Relaxed structures from a DFT study of interstitial Ag at the perfect screw dislocation in CdTe (F-43m)

They can include metastable forms and reference structures, such as a clean host or a free molecule. Learned potentials proposed many of the starting structures, and made any amorphous part.

The defect in the dipole's cell (AgCd288Te288, charge +1), relaxed in r2SCAN:
577
Lattice="24.4714 -22.6404 2.3182 23.7863 22.6404 -2.3204 0 0 18.5481" pbc="T T T"
Cd 16.942 11.71 -0.85
Cd 33.028 11.861 -0.903
Cd 30.338 8.076 -0.776
Te 16.952 14.55 -0.792
Te 27.673 7.104 -0.651
Cd 22.3 7.971 -0.651
Te 22.311 10.809 -0.669
Te 30.352 10.909 -0.721
Cd 24.979 11.781 -0.627
Cd 19.618 15.51 -0.554
Te 24.973 14.617 -0.49
Cd 27.641 15.591 -0.53
Te 19.549 18.337 -0.253
Te 27.583 18.42 -0.253
Cd 22.212 19.318 -0.18
Te 2.274 -0.474 0.219
Cd 30.568 -3.254 0.347
Cd 45.138 0.419 0.312
Cd 4.932 0.509 0.276
Te 42.464 -0.561 0.423
Cd 14.461 -3.304 0.487
Te 10.3 -0.437 0.504
Te 4.891 3.335 0.546
Te 36.062 -4.152 0.623
Cd 7.557 4.286 0.749
Cd 39.753 4.211 0.804
Te 7.56 7.122 0.804
Cd 36.041 -7.003 0.928
Cd 36.97 0.491 1.05
Te 39.731 7.044 0.983
Te 37.05 3.311 1.072
Cd 10.245 8.018 1.08
Cd 12.914 11.799 1.132
Te 12.941 3.247 1.291
Te 15.604 7.019 1.338
Cd 34.336 8.11 1.315
Cd 11.92 -6.957 1.405
Cd 12.921 0.411 1.401
Te 34.358 10.935 1.414
Cd 15.624 4.176 1.533
Te 31.676 7.143 1.54
Cd 18.285 7.939 1.543
Te 18.294 10.777 1.472
Te 9.247 -7.941 1.605
Cd 31.662 4.313 1.611
Cd 20.963 11.737 1.645
Cd 28.998 11.832 1.613
Te 11.936 -4.123 1.724
Te 20.989 3.245 1.736
Te 23.654 7.053 1.674
Cd 26.32 8.026 1.67
Te 26.33 10.862 1.686
Cd 38.552 -3.271 1.83
Te 34.382 -0.449 1.845
Te 29.009 3.338 1.789
Cd 23.653 4.219 1.809
Te 20.961 14.573 1.757
Te 28.996 14.668 1.772
Cd 23.627 15.546 1.838
Te 18.353 -0.564 1.861
Cd 6.458 -3.233 1.968
Cd 21.014 0.414 1.991
Te 26.378 -0.48 2.103
Cd 29.019 0.515 2.075
Te 23.568 18.374 2.113
Cd 26.229 19.357 2.09
Te 23.889 -4.268 2.499
Cd 18.531 -3.347 2.528
Cd 26.547 -3.292 2.534
Te 46.511 -0.515 2.598
Te 6.283 -0.444 2.574
Cd 0.918 0.466 2.556
Te 31.932 -4.201 2.704
Cd 24 -18.419 2.833
Cd 23.953 -7.095 2.785
Te 15.876 -4.292 2.813
Cd 34.568 -3.197 2.804
Cd 41.098 0.372 2.806
Cd 8.929 0.533 2.827
Te 21.329 -19.391 2.904
Te 26.666 -11.782 2.95
Te 21.288 -8.06 2.858
Te 29.33 -7.985 2.863
Te 23.99 -15.585 2.963
Cd 26.661 -14.619 2.973
Cd 21.299 -10.892 2.981
Cd 29.336 -10.824 3.032
Cd 32.004 -7.043 3.01
Cd 18.631 -14.672 3.089
Te 18.625 -11.838 3.149
Cd 15.927 -7.111 3.111
Te 38.443 -0.641 3.124
Te 41.082 3.214 3.082
Te 8.914 3.356 3.078
Te 34.71 -11.777 3.248
Te 37.389 -7.995 3.273
Cd 38.391 8.018 3.329
Cd 35.696 4.257 3.442
Te 11.587 7.054 3.422
Cd 13.26 -10.796 3.512
Te 14.257 10.825 3.473
Cd 11.589 4.21 3.576
Te 35.709 7.091 3.564
Cd 14.266 7.982 3.634
Te 13.256 -7.96 3.683
Cd 40.057 -7.129 3.819
Te 14.307 -0.656 3.849
Cd 16.942 11.711 3.773
Cd 33.019 11.875 3.76
Te 16.953 14.548 3.805
Te 16.956 3.205 3.88
Te 33.033 3.363 3.905
Te 19.632 7.001 3.873
Cd 30.33 8.077 3.871
Te 30.347 10.911 3.923
Cd 7.885 -7.019 3.952
Cd 19.627 4.162 4.036
Te 27.666 7.106 3.992
Cd 22.298 7.973 3.984
Te 22.309 10.812 3.966
Cd 24.976 11.783 4.009
Te 40.019 -4.301 4.078
Cd 16.953 0.357 4.133
Te 25.004 3.293 4.141
Cd 27.663 4.274 4.106
Te 24.972 14.619 4.148
Cd 19.615 15.506 4.076
Cd 27.639 15.593 4.108
Cd 10.466 -3.176 4.172
Cd 33.03 0.543 4.17
Te 7.82 -4.181 4.252
Te 22.377 -0.518 4.343
Cd 42.676 -3.345 4.397
Te 30.394 -0.452 4.39
Cd 25.031 0.465 4.403
Te 19.571 18.333 4.366
Te 27.58 18.423 4.388
Cd 22.228 19.317 4.449
Cd 22.536 -3.326 4.8
Te 2.283 -0.472 4.848
Te 19.88 -4.301 4.862
Te 27.907 -4.228 4.879
Cd 45.155 0.423 4.948
Cd 4.939 0.51 4.909
Cd 30.562 -3.245 4.984
Te 25.349 -19.346 5.14
Te 25.302 -8.025 5.115
Cd 14.461 -3.304 5.125
Te 42.491 -0.565 5.069
Te 10.297 -0.438 5.144
Cd 19.971 -18.457 5.239
Cd 28.016 -18.375 5.187
Cd 19.942 -7.124 5.173
Cd 27.968 -7.059 5.163
Te 36.063 -4.147 5.209
Te 4.893 3.335 5.184
Te 28.012 -15.54 5.293
Cd 22.64 -14.66 5.287
Te 22.643 -11.824 5.298
Cd 25.313 -10.86 5.262
Te 33.374 -7.969 5.349
Te 19.967 -15.621 5.394
Cd 30.684 -14.586 5.429
Te 30.692 -11.747 5.364
Te 17.274 -8.064 5.419
Cd 39.754 4.196 5.433
Cd 7.559 4.285 5.386
Te 7.56 7.12 5.441
Cd 17.28 -10.896 5.479
Cd 33.372 -10.815 5.544
Cd 36.044 -6.989 5.543
Cd 37.038 0.433 5.576
Te 39.731 7.033 5.617
Te 37.068 3.262 5.699
Cd 10.245 8.014 5.716
Te 14.595 -11.787 5.8
Cd 12.913 11.792 5.762
Te 12.939 3.246 5.93
Cd 34.367 8.048 5.91
Cd 11.921 -6.956 6.046
Cd 12.919 0.41 6.04
Te 15.603 7.017 5.978
Te 34.366 10.886 6.04
Te 18.295 10.772 6.097
Cd 15.623 4.175 6.171
Cd 31.677 4.303 6.233
Te 31.687 7.133 6.17
Cd 18.285 7.935 6.175
Te 9.244 -7.931 6.253
Te 23.648 7.055 6.312
Cd 26.313 8.029 6.311
Te 26.323 10.864 6.326
Cd 20.96 11.737 6.281
Cd 28.991 11.835 6.253
Te 11.936 -4.122 6.363
Cd 38.596 -3.302 6.392
Te 20.986 3.246 6.376
Te 29.02 3.335 6.422
Cd 23.649 4.22 6.447
Te 20.959 14.574 6.391
Te 28.991 14.67 6.412
Te 18.35 -0.567 6.5
Te 34.427 -0.447 6.467
Cd 23.624 15.548 6.475
Cd 6.456 -3.232 6.607
Cd 21.009 0.414 6.633
Te 26.398 -0.476 6.736
Cd 29.048 0.51 6.69
Cd 26.224 19.36 6.73
Te 23.563 18.376 6.756
Te 23.887 -4.268 7.138
Cd 18.53 -3.351 7.166
Cd 26.544 -3.289 7.171
Te 46.541 -0.514 7.223
Te 6.278 -0.443 7.215
Cd 0.942 0.471 7.189
Te 31.941 -4.199 7.332
Cd 23.952 -7.094 7.424
Te 15.875 -4.299 7.45
Cd 34.586 -3.203 7.394
Cd 41.088 0.365 7.43
Te 21.327 -19.388 7.537
Cd 23.998 -18.417 7.469
Te 21.287 -8.06 7.496
Te 29.329 -7.985 7.498
Cd 8.926 0.533 7.466
Te 23.99 -15.583 7.6
Cd 26.661 -14.618 7.609
Te 26.664 -11.781 7.586
Cd 21.297 -10.893 7.619
Cd 32.002 -7.041 7.636
Cd 18.626 -14.675 7.727
Cd 29.335 -10.824 7.667
Cd 15.924 -7.118 7.747
Te 38.452 -0.677 7.717
Te 41.084 3.208 7.719
Te 8.914 3.356 7.717
Te 18.623 -11.841 7.787
Te 34.709 -11.782 7.883
Te 37.387 -8.005 7.896
Cd 38.395 8.007 7.962
Cd 13.255 -10.809 8.148
Cd 35.717 4.23 8.057
Te 11.585 7.055 8.061
Te 14.253 10.827 8.112
Cd 11.589 4.211 8.214
Te 35.718 7.068 8.193
Te 13.255 -7.971 8.32
Cd 14.262 7.983 8.272
Cd 40.066 -7.183 8.43
Cd 16.948 11.681 8.407
Cd 33.026 11.857 8.376
Te 16.968 14.516 8.422
Te 14.306 -0.658 8.486
Te 16.955 3.205 8.518
Te 33.045 3.359 8.534
Te 19.626 7.007 8.514
Cd 30.336 8.072 8.497
Cd 7.878 -7.012 8.596
Te 40.076 -4.355 8.635
Te 27.67 7.104 8.625
Cd 22.294 7.974 8.623
Te 22.303 10.813 8.604
Te 30.349 10.907 8.555
Cd 24.971 11.785 8.649
Cd 19.624 4.168 8.674
Cd 27.667 4.27 8.733
Cd 19.619 15.506 8.712
Cd 27.633 15.594 8.747
Cd 10.465 -3.175 8.81
Cd 16.951 0.357 8.77
Cd 33.043 0.538 8.767
Te 25.007 3.294 8.776
Te 24.966 14.621 8.787
Te 7.817 -4.176 8.892
Cd 42.711 -3.355 9.019
Te 22.386 -0.516 8.978
Te 30.407 -0.452 9.02
Cd 25.042 0.465 9.033
Te 19.561 18.332 9.016
Te 27.576 18.424 9.027
Cd 22.219 19.321 9.091
Cd 22.539 -3.325 9.44
Te 19.882 -4.301 9.5
Te 27.908 -4.228 9.514
Te 2.276 -0.47 9.496
Cd 30.563 -3.247 9.604
Cd 45.197 0.43 9.568
Cd 4.933 0.511 9.551
Te 42.542 -0.57 9.662
Te 25.352 -19.342 9.775
Cd 28.018 -18.372 9.823
Te 25.305 -8.023 9.753
Cd 19.941 -7.124 9.811
Cd 27.972 -7.059 9.799
Te 36.08 -4.169 9.811
Cd 14.46 -3.307 9.761
Te 10.297 -0.437 9.781
Te 4.893 3.337 9.821
Cd 19.972 -18.461 9.876
Te 28.012 -15.538 9.93
Cd 22.639 -14.66 9.924
Te 22.643 -11.823 9.935
Cd 25.313 -10.859 9.899
Te 19.966 -15.624 10.031
Te 30.689 -11.748 10
Te 33.368 -7.976 9.98
Cd 7.558 4.288 10.024
Cd 30.685 -14.586 10.065
Cd 17.278 -10.899 10.116
Te 17.274 -8.066 10.057
Cd 37.024 0.411 10.149
Cd 39.763 4.19 10.067
Te 7.56 7.124 10.079
Cd 33.37 -10.822 10.177
Cd 36.035 -7.002 10.159
Te 37.076 3.24 10.339
Te 39.733 7.026 10.256
Te 14.595 -11.796 10.436
Cd 10.244 8.02 10.355
Cd 12.909 11.799 10.4
Cd 34.369 8.055 10.525
Te 12.94 3.246 10.567
Te 15.602 7.02 10.616
Cd 11.918 -6.96 10.68
Cd 12.92 0.41 10.677
Te 34.367 10.889 10.668
Cd 15.623 4.177 10.809
Cd 31.674 4.304 10.85
Te 31.691 7.133 10.801
Cd 18.283 7.942 10.82
Te 18.287 10.78 10.752
Te 9.245 -7.945 10.883
Cd 38.68 -3.355 10.885
Te 23.65 7.056 10.947
Cd 26.316 8.028 10.943
Cd 20.958 11.735 10.921
Cd 28.994 11.832 10.885
Te 11.935 -4.126 10.999
Te 20.987 3.248 11.011
Te 26.325 10.864 10.96
Te 20.952 14.572 11.033
Te 28.992 14.667 11.046
Te 18.352 -0.565 11.135
Te 34.431 -0.425 11.099
Te 29.022 3.333 11.054
Cd 23.651 4.221 11.081
Cd 23.618 15.548 11.116
Cd 6.452 -3.229 11.247
Cd 21.011 0.416 11.265
Cd 29.055 0.508 11.317
Te 26.405 -0.476 11.371
Te 23.556 18.376 11.396
Cd 26.219 19.358 11.37
Te 23.896 -4.265 11.776
Cd 18.529 -3.349 11.802
Cd 26.555 -3.288 11.811
Cd 0.922 0.468 11.837
Cd 34.55 -3.186 11.918
Te 46.516 -0.513 11.882
Te 6.279 -0.441 11.853
Te 31.93 -4.202 11.967
Cd 41.202 0.334 12.039
Cd 24.002 -18.412 12.105
Te 21.289 -8.06 12.133
Te 29.336 -7.981 12.138
Cd 23.954 -7.093 12.061
Te 15.875 -4.297 12.086
Te 38.589 -0.805 12.125
Cd 8.926 0.534 12.104
Te 21.333 -19.384 12.174
Te 23.994 -15.579 12.236
Cd 26.665 -14.614 12.247
Te 26.668 -11.777 12.223
Cd 21.298 -10.893 12.256
Cd 29.339 -10.82 12.305
Cd 32.012 -7.045 12.269
Cd 18.628 -14.676 12.364
Te 18.624 -11.842 12.424
Cd 15.924 -7.116 12.382
Te 41.082 3.182 12.356
Te 8.914 3.358 12.353
Te 34.706 -11.775 12.524
Te 37.394 -7.992 12.525
Cd 35.675 4.243 12.639
Cd 38.395 8.019 12.59
Te 11.586 7.057 12.698
Te 14.253 10.833 12.748
Cd 13.256 -10.807 12.78
Te 35.714 7.084 12.817
Cd 11.589 4.212 12.851
Cd 14.264 7.987 12.909
Te 13.255 -7.97 12.954
Cd 33.025 11.862 13.005
Cd 40.105 -7.253 13.059
Te 14.308 -0.656 13.123
Cd 30.338 8.07 13.129
Cd 16.943 11.699 13.066
Te 16.947 14.539 13.114
Cd 7.881 -7.018 13.224
Te 40.083 -4.43 13.237
Te 16.956 3.206 13.154
Te 33.03 3.379 13.176
Te 19.629 7.007 13.152
Te 22.306 10.813 13.242
Te 30.351 10.905 13.188
Cd 19.626 4.168 13.311
Te 27.671 7.105 13.259
Cd 22.297 7.974 13.26
Cd 24.974 11.783 13.284
Cd 10.464 -3.176 13.446
Cd 16.953 0.358 13.406
Cd 33.037 0.57 13.38
Te 25.008 3.295 13.41
Cd 27.667 4.273 13.365
Te 24.968 14.619 13.423
Cd 19.615 15.49 13.359
Cd 27.636 15.592 13.382
Te 7.818 -4.181 13.526
Te 22.383 -0.515 13.611
Cd 42.689 -3.374 13.676
Te 30.414 -0.448 13.656
Cd 25.038 0.466 13.663
Te 19.552 18.321 13.663
Te 27.577 18.421 13.662
Cd 22.213 19.316 13.733
Te 19.882 -4.299 14.135
Cd 22.539 -3.324 14.073
Te 2.275 -0.472 14.133
Te 27.926 -4.221 14.155
Cd 45.141 0.409 14.232
Cd 4.932 0.512 14.188
Cd 30.583 -3.239 14.26
Te 25.351 -19.343 14.412
Te 25.31 -8.02 14.389
Cd 19.942 -7.122 14.447
Cd 27.976 -7.053 14.438
Cd 14.461 -3.305 14.397
Te 42.473 -0.594 14.369
Te 10.298 -0.438 14.417
Cd 19.966 -18.464 14.511
Cd 28.018 -18.369 14.461
Cd 25.316 -10.856 14.536
Te 36.045 -4.107 14.489
Ag 37.466 -1.543 14.53
Te 4.893 3.338 14.458
Te 28.016 -15.534 14.567
Cd 22.642 -14.661 14.561
Te 22.647 -11.823 14.572
Te 30.7 -11.735 14.638
Te 33.386 -7.939 14.627
Te 19.968 -15.626 14.668
Cd 30.689 -14.576 14.704
Te 17.275 -8.062 14.692
Cd 39.84 4.235 14.713
Cd 7.559 4.291 14.66
Te 7.562 7.127 14.716
Cd 17.279 -10.894 14.751
Cd 33.379 -10.796 14.818
Cd 36.078 -7.043 14.816
Te 39.746 7.067 14.889
Cd 10.246 8.025 14.99
Cd 12.917 11.802 15.039
Te 14.595 -11.787 15.071
Te 37.046 3.582 15.056
Te 12.94 3.247 15.203
Cd 34.362 8.065 15.15
Cd 11.92 -6.959 15.315
Cd 12.92 0.41 15.313
Te 15.603 7.02 15.251
Te 34.364 10.901 15.3
Cd 15.624 4.178 15.445
Te 31.689 7.139 15.44
Te 18.292 10.779 15.394
Te 9.246 -7.941 15.515
Cd 31.668 4.312 15.516
Cd 18.285 7.94 15.458
Cd 28.998 11.831 15.52
Te 11.936 -4.125 15.634
Cd 38.774 -3.823 15.648
Te 20.989 3.247 15.647
Te 23.653 7.054 15.583
Cd 26.319 8.026 15.58
Te 26.329 10.862 15.596
Cd 20.963 11.733 15.561
Te 29.016 3.338 15.691
Cd 23.653 4.22 15.717
Te 20.958 14.57 15.676
Te 28.995 14.666 15.681
Te 18.354 -0.564 15.771
Te 34.284 -0.453 15.801
Cd 36.669 0.996 15.769
Cd 23.623 15.545 15.752
Cd 6.454 -3.232 15.881
Cd 21.013 0.415 15.901
Cd 29.041 0.515 15.944
Te 26.395 -0.476 16.002
Te 23.557 18.373 16.033
Cd 26.22 19.356 16.005
Te 23.894 -4.264 16.409
Cd 18.531 -3.348 16.438
Cd 26.552 -3.287 16.444
Te 46.513 -0.518 16.519
Te 6.279 -0.443 16.488
Cd 0.92 0.466 16.471
Te 31.966 -4.179 16.617
Cd 23.996 -18.421 16.74
Cd 23.957 -7.09 16.696
Te 15.876 -4.294 16.723
Cd 41.053 0.384 16.707
Cd 8.926 0.535 16.739
Te 21.324 -19.398 16.808
Te 21.292 -8.053 16.768
Te 29.34 -7.978 16.773
Cd 34.631 -3.226 16.773
Te 23.991 -15.586 16.873
Cd 26.662 -14.617 16.883
Te 26.669 -11.778 16.86
Cd 21.307 -10.885 16.892
Cd 29.34 -10.818 16.942
Cd 32.009 -7.025 16.923
Cd 18.645 -14.653 16.998
Cd 15.925 -7.113 17.018
Te 41.091 3.216 17.01
Te 8.914 3.358 16.989
Te 18.631 -11.823 17.06
Te 38.42 -0.698 17.117
Te 34.712 -11.767 17.159
Te 37.397 -7.98 17.195
Cd 38.412 8.037 17.239
Te 11.586 7.058 17.333
Cd 13.256 -10.801 17.417
Cd 35.633 4.424 17.442
Te 14.255 10.833 17.386
Cd 11.589 4.214 17.487
Te 35.692 7.219 17.503
Cd 14.265 7.988 17.545
Te 13.255 -7.964 17.591
Cd 40.084 -7.175 17.752
Te 14.309 -0.656 17.759
Te 16.957 3.205 17.79
Te 33.019 3.373 17.829
Te 19.632 7.004 17.788
Cd 7.884 -7.018 17.86
Cd 19.628 4.165 17.948
Cd 16.954 0.357 18.043
Te 25.007 3.294 18.048
Cd 27.666 4.271 18.01
Te 40.029 -4.329 18.076
Cd 10.467 -3.176 18.081
Cd 32.938 0.553 18.133
Te 7.821 -4.181 18.16
Te 22.384 -0.515 18.249
Cd 42.705 -3.335 18.303
Te 30.332 -0.46 18.31
Cd 25.041 0.466 18.302
Cd 22.541 -3.323 18.71
Te 19.883 -4.296 18.772
Te 27.91 -4.23 18.788
Te 25.347 -19.346 19.049
Te 25.305 -8.025 19.026
Cd 19.988 -18.458 19.15
Cd 28.014 -18.374 19.097
Cd 19.946 -7.118 19.084
Cd 27.971 -7.061 19.074
Te 28.012 -15.539 19.204
Cd 22.643 -14.66 19.198
Te 22.646 -11.824 19.208
Cd 25.316 -10.86 19.173
Te 19.968 -15.622 19.304
Cd 30.684 -14.585 19.341
Te 30.692 -11.745 19.275
Te 17.277 -8.053 19.33
Te 33.371 -7.965 19.263
Cd 17.286 -10.883 19.391
Cd 33.372 -10.814 19.457
Te 14.601 -11.768 19.71
